According to DFT-LDA, CaSiZn (P6<sub>3</sub>/mmc) has a density of states within about 0.4 eV of the Fermi level of 0.289 states/eV per atom.
According to DFT (PBEsol), Hg substituting for Ag (8-fold site) in Ag2CuAsO4 (P1) (1 in 10) has a substitution energy of -0.1 eV.
According to DD-r²SCANH, P on the S site (PS) in Cd<sub>4</sub>MnS<sub>4</sub>Se (I-4) (25% P-doped) has a computed widest gap near the Fermi level of 0.667 eV, a net spin moment of the cell of 4 μB and a largest spin moment on one atom of 4.143 μB.
According to DFT (r2SCAN), a neutral Cu-on-Zn antisite defect (CuZn) (next to 4 Ir and 8 Zn) in CuIr<sub>2</sub>Zn<sub>5</sub> (I4/mmm) (calculated in a cell of 32 atoms) has a density of states within about 0.4 eV of the Fermi level of 0.306 states/eV per atom.
According to DFT (r2SCAN), a (11-20)-oriented surface of BiInSn (P3m1) (thickness t = 5.1 Å) has a mean distance to the nearest neighbour of 2.956 Å, a distance between the film's outermost nuclei of 3.266 Å and a shortest distance between two atoms of 2.932 Å.
At the DFT (r2SCAN) level, Se on the Cd site (SeCd) in NaCl-type cadmium sulphide (substituted fraction x = 1/27) shows a substitution energy of 2.8 eV.
At the DFT (PBEsol) level, AgCuHf (P4/mmm) shows a computed band gap of 0.0 eV.
At the DFT (r2SCAN) level, a (100)-oriented surface of Fe<sub>7</sub>Ni<sub>3</sub> (C2/m) (thickness t = 12.6 Å) shows a density of states within about 0.2 eV of the Fermi level of 0.862 states/eV per atom, a spin polarisation near the Fermi level of -68.60 % and a largest spin moment on one atom of 3.104 μB.
At the hybrid DFT (HSE06) level, Al<sub>2</sub>Ni (Immm) (remark: doubtful: it includes the strain energy of another functional's geometry) shows a formation energy of -0.4 eV per atom.
According to mBEEF, CNTa<sub>2</sub> (Cmc2<sub>1</sub>) (remark: doubtful: it includes the strain energy of another functional's geometry) has a formation energy of -0.7 eV per atom.
At the hybrid DFT (HSE06) level, the (110) surface of HfZr5Ru4 (P4/mmm) (9.1 Å film) (remark: doubtful: it includes the strain energy of another functional's geometry) shows a surface energy of 2.1 J/m².
According to r²SCAN+SOC, Ta on the Nb site (TaNb) in HfMo<sub>2</sub>N<sub>4</sub>Nb (P3m1) (substituted fraction x = 1/4) has a density of states within about 0.4 eV of the Fermi level of 0.490 states/eV per atom.